* wolfram (#229), ordered alloy formed by replacing 1 out of every 16 W atoms with Se, neutral W15Se cell of symmetry Pm-3m, in tension along [100], other stresses relaxed: r2SCAN strain energy at 15% tensile strain 251.7 meV/atom, strain energy at 16.2% tensile strain 281.3 meV/atom, strain energy at 17.5% tensile strain 309.6 meV/atom